{"formula": "ZnAu2GeS4", "sg": "#121", "xc": "r2SCAN+D3(BJ)-ATM", "remark": "doubtful: the gap is so narrow that the bands may be crossed or inverted", "computed minimum direct band gap [eV]": 0.055}